With r2SCAN+rVV10, we obtain for Li2BaIrCl8 [No. 2] a calculated fundamental gap including spin–orbit effects of 0.47 eV. With DFT-HSE06, we obtain for Rb3NdBi2Se6 [No. 12] (remark: 4f levels left out) a calculated fundamental gap including spin–orbit effects of 1.98 eV and a calculated minimum direct band gap with spin-orbit coupling of 2.03 eV. Calculations on KPbPmBr6 [No. 163] with DFT-HSE06 (remark: 4f levels left out) yield a calculated fundamental gap including spin–orbit effects of 4.27 eV and a calculated minimum direct band gap with spin-orbit coupling of 4.30 eV. With DFT-r2SCAN, we obtain for Rb2IrO2F4 [No. 12] a calculated fundamental gap including spin–orbit effects of 0.58 eV. Calculations on Cs2Pr2NpSe6 [C2/m] with r2SCAN+rVV10 (remark: 4f levels left out) yield a calculated fundamental gap including spin–orbit effects of 1.24 eV. Calculations on HgP2 [No. 194] with DFT-HSE06 yield a calculated fundamental gap including spin–orbit effects of 0.28 eV. With GW (G0W0@HSE06), we obtain for PtSiSb [No. 61] a calculated fundamental gap including spin–orbit effects of 0.34 eV. Calculations on HoBiI6 [No. 5] with DFT-HSE06 (remark: 4f levels left out) yield a calculated fundamental gap including spin–orbit effects of 2.44 eV and a calculated minimum direct band gap with spin-orbit coupling of 2.59 eV. With r2SCAN+rVV10, we obtain for RbNaIrBr6 [No. 149] a calculated fundamental gap including spin–orbit effects of 0.43 eV. Calculations on Tl3NdBi2S6 [No. 12] with DFT-HSE06 (remark: 4f levels left out) yield a calculated fundamental gap including spin–orbit effects of 1.22 eV and a calculated minimum direct band gap with spin-orbit coupling of 1.56 eV. With r2SCAN+rVV10, we obtain for Ba2MgAu [No. 160] a calculated fundamental gap including spin–orbit effects of 0.00 eV. Calculations on InSnBr2Cl [No. 44] with DFT-HSE06 yield a calculated fundamental gap including spin–orbit effects of 1.01 eV and a calculated minimum direct band gap with spin-orbit coupling of 1.04 eV. With DFT-r2SCAN, we obtain for Ca3CuIrO6 [No. 15] a calculated fundamental gap including spin–orbit effects of 0.28 eV. With DFT-HSE06, we obtain for K3ErBi2Te6 [No. 12] (remark: 4f levels left out) a calculated fundamental gap including spin–orbit effects of 1.50 eV and a calculated minimum direct band gap with spin-orbit coupling of 1.69 eV. With DFT-HSE06, we obtain for RbTl2ErBr6 [R3] (remark: 4f levels left out) a calculated fundamental gap including spin–orbit effects of 4.38 eV and a calculated minimum direct band gap with spin-orbit coupling of 4.48 eV. With DFT-r2SCAN, we obtain for Na4Tb3PuS8 [No. 166] (remark: 4f levels left out) a calculated fundamental gap including spin–orbit effects of 0.77 eV. Calculations on Sr2US4 [No. 55] with r2SCAN+rVV10 yield a calculated fundamental gap including spin–orbit effects of 0.48 eV. Calculations on K3Er2BiTe6 [C2/m] with r2SCAN+rVV10 (remark: 4f levels left out) yield a calculated fundamental gap including spin–orbit effects of 1.55 eV and a calculated minimum direct band gap with spin-orbit coupling of 1.59 eV. With r2SCAN+rVV10, we obtain for Na2YNpTe4 [No. 10] a calculated fundamental gap including spin–orbit effects of 0.73 eV. Calculations on Sr4Ce3PuN8 [No. 166] with DFT-r2SCAN yield a calculated fundamental gap including spin–orbit effects of 0.59 eV. Calculations on a random solid solution of Zn0.5Cd0.5SnAs2 [No. 122] with DFT-HSE06 yield a calculated fundamental gap including spin–orbit effects of 0.41 eV and a calculated bowing parameter b of the energy gap of 0.10 eV. With r2SCAN+rVV10, we obtain for Rb2IrCl4F2 [C2/m] a calculated fundamental gap including spin–orbit effects of 0.54 eV. With DFT-HSE06, we obtain for a random solid solution of Zn0.65Cd0.35SnAs2 [No. 122] a calculated fundamental gap including spin–orbit effects of 0.49 eV and a calculated bowing parameter b of the energy gap of 0.11 eV.